- Ti<sub>5</sub>VC<sub>6</sub> (space group C2/m, #12): PET-OMat-S (machine-learned potential) formation enthalpy -0.81 eV per atom
- InGaAl2NAs3 (space group Amm2): DFT (PBEsol) formation enthalpy -0.20 eV per atom